Computed values

* hydroxylated MgO(111) surface with 13.1 bridging OH groups per nm², surface Mg atom (bonded to 5 O, and to O of the adsorbate; 1.1 Å below the adsorbate-free surface's top heavy atom; one of 3 alike) beside the adsorbed product of the step OH* + CF3COOH → O2CCF3* + H2O, at a coverage of 1.09/nm²: r2SCAN on r2SCAN+rVV10 geometries (remark: the product may have lower forms) Bader charge of Mg (ground state) 1.67 e, Bader charge of Mg (with the core hole, counting its charge) 2.32 e, range of the initial-state Mg 2p3/2 shifts over the like atoms (highest less lowest) 0.17 eV